First-principles data

crystal  symmetry  method  result
AgIn2AsS2  I-4m2  r2SCAN+rVV10  percent change of axes for 1 percent of volume (a) 0.30; percent change of axes for 1 percent of volume (c) 0.40
NiBi$_{2}$  C2/m  r2SCAN+rVV10  percent change of axes for 1 percent of volume (a) 0.46; percent change of axes for 1 percent of volume (b) 0.20; percent change of axes for 1 percent of volume (c) 0.28